Calculated properties

LDA predicts that Li2ZrMoO6 in R-3 has an enthalpy of formation of -2.8 eV atom⁻¹.

PBE gives monoclinic Zn₂Mg₃O₅ in C2/m a shortest nearest-neighbor distance of 2.119 Å.

LAK predicts that orthorhombic Ni₈CoFe₃ in Pmmm has an electronic density of states near the Fermi level (within about 0.4 eV) of 0.428 states/eV per atom, a spin polarization near the Fermi level of -40.67 % and a largest local spin magnetic moment μ_spin of 3.208 μ_B.

PBE predicts that Ga6P5N in P31m has an empirically estimated Vickers hardness of 8.296 GPa, a longitudinal wave velocity of the polycrystalline aggregate of 6.110 km/s, a shear sound speed (polycrystalline) of 3.587 km/s and an elastic-constant Debye temperature TD of 443.4 K.

vdW-DF-C09 gives an orthorhombic TiTaO₄(010) slab in Cmmm (13.6 Å film) a workfunction of 4.4 eV.

PET-OMat-S (machine-learned potential) gives RuCoSi2 in P21 a K0 of 204 GPa.

PBE gives tetragonal Hf₂GeSiO₈ in I-4 a lattice parameter a of 4.830 Å and a unit-cell parameter c of 10.61 Å.

PBE gives Zr2SnGeSi2N8 in Pm a mass density of 4.615 g/cm3, a ⟨dNN⟩ of 1.854 Å, a lattice parameter a of 8.022 Å, a b of 3.213 Å, a unit-cell parameter c of 8.314 Å and a lattice parameter β (conventional cell) of 114.5 °.

LDA predicts that a sheet of WSeTe in P-3m1 (1 layer) has a computed lowest direct bandgap of 1.556 eV.

PBEsol predicts that the point defect Oᵢ⁰ in hexagonal zinc telluride in P6₃mc (36-atom cell, Te-rich) has a ΔEf of -0.4 eV.

PBEsol gives TaNbCN in R3m a lattice parameter a of 3.125 Å and a unit-cell parameter c of 15.37 Å.

PBEsol gives a rhombohedral FeNi(10-10) slab in R-3m (3.6 Å film) an E_surf of 2.6 J/m2.

PET-OMat-S (machine-learned potential) predicts that the point defect Zn_Al in rhombohedral AlInO₃ in R3c (1 in 8) has a substitution energy E_sub of 4.8 eV.

PBE gives trigonal GaAl₂Li₃O₆ in P31m a lattice parameter a of 5.359 Å, a unit-cell parameter c of 5.107 Å, a mass density of 3.145 g/cm3, a ⟨dNN⟩ of 1.796 Å and a shortest nearest-neighbor distance of 1.694 Å.

PBEsol predicts that the point defect Liᵢ⁰ in diamond (carbon) (32-atom cell, from the pure elements) (remark: doubtful: it includes the strain energy of another functional's geometry) has a ΔEf of 8.6 eV.

PBE predicts that a tetragonal niobium monophosphide(100) slab in I4₁md (8.4 Å film) has an E_surf of 2.7 J/m2.

HSE06 gives orthorhombic Ti₂PbBaO₆ in Imm2 (remark: doubtful: it includes the strain energy of another functional's geometry) a formation energy referenced to the Amm2 phases of BaTiO₃ and PbTiO₃ of 1.728 meV per atom.

PBE gives a rocksalt titanium mononitride(110) slab (10.5 Å film) an electronic density of states near the Fermi level (within about 0.2 eV) of 0.478 states/eV per atom.

PBEsol gives monoclinic Ta₂ZrC₃ in C2/m an electronic density of states near the Fermi level (within about 0.4 eV) of 0.291 states/eV per atom.

PET-OMAD-S (machine-learned potential) gives hexagonal Al₃Ir in P6₃/mmc a cell volume per atom of 15 Å^3/atom.

PBEsol gives monoclinic TaTi₃Si₈ in Cm a lattice parameter a of 7.036 Å, a b of 7.148 Å and a unit-cell parameter c of 6.947 Å.

PBE gives AlWCN in P3m1 a lowest zone-center optical phonon frequency (negative if imaginary) of 144.0 cm^-1.

PBEsol predicts that AgCuNiSn in Pm has an electronic density of states near the Fermi level (within about 0.4 eV) of 0.444 states/eV per atom.

EAM (force field) gives orthorhombic Ni₂Pt₃CoFe₂ in Fmm2 a K0 of 214 GPa.